First-principles data

Within ωB97M-V//r2SCAN+rVV10, the reaction O-H* + SiMe3(NMe2) → O-SiMe3* + HNMe2 (first ligand exchange) on Si(111), with one OH on each top Si atom (1.15 nm² cell) (remark: not checked against measurements) is found to have a ΔE_ads before reaction (negative if bound) of -0.71 eV, a ΔE_rxn from the separated reactants to the separated products of -0.89 eV, a reaction energy excluding product desorption (separated reactants to adsorbed products) of -1.30 eV and a desorption energy of the gaseous product of 0.42 eV.